DFT-HSE06 predicts that Gd3CI3 (space group P2_1/m, #11) has a largest on-site spin moment of 7.114 μ_B.